## monoclinic ZrO2 in P21/c, Te on O's site, charge -1, spin 1/2, on the O site with 3 Zr at a mean 2.09 Å, about C1 symmetry, nucleus: Zr with 7 O at 2.04 to 2.39 Å and 1 Te at 3.41 Å, 4.12 Å from the atom with the most spin
HSE06 hybrid DFT results
remark: hardly checked against measurements for such a metal; much of the isotropic part may be the PAW potential's error; the isotropic part is numerically unsure by about 3 MHz; the orbital term is left out, and may be large; the isotropic part lacks core polarization
isotropic hyperfine parameter a for zirconium-91: 2.92 MHz